crystal & symmetry & system & functional & result \\
\hline
Zn$_3$Al$_2$Te$_6$ & R3 & neutral Te vacancy & r²SCAN+rVV10 & ΔM$_{tot}$ per vacancy 0.00 μB \\
RuO3 & P6322 & (10-11) surface & r²SCAN & surface energy per unit area 0.69 J/m2 \\